Computed values

With dielectric-dependent PBE0, we obtain for amorphous Sr0.7Hf0.3O1.3 on GaN (remark: a learned potential made the glass) a calculated E_g of the dielectric of 5.323 eV.